PW91 predicts that CdHgZn₂S₄ (cadmium mercury zinc sulfide) (space group P3m1, No. 156) has an atomic volume of 23.3 Å^3/atom.